DFT results

RhPt (space group P4/mmm) by HSE06 (remark: doubtful: it includes the strain energy of another functional's geometry) → energy of formation 0.00 eV per atom
LaY3Sc4Sb4 (space group I4mm) by PBEsol → energy of formation -0.92 eV per atom
HfRu2Ge (space group P4/mmm) by MS2 → energy of formation -0.66 eV per atom
TaNb5N6 (space group R32) by r2SCAN → energy of formation -1.34 eV per atom
half-Heusler HfRhBi by PET-OMat-S (machine-learned potential) → energy of formation -0.61 eV per atom
ordered K0.5Na0.5TlSi (space group P4mm) by r2SCAN → energy of formation 0.17 eV per atom
MoNiAs (space group P-62m) by MACE-MPA-0 (machine-learned potential) → energy of formation -0.19 eV per atom
AgZnGaAl2 (space group I4mm) by SCAN (remark: doubtful: it includes the strain energy of another functional's geometry) → energy of formation 0.10 eV per atom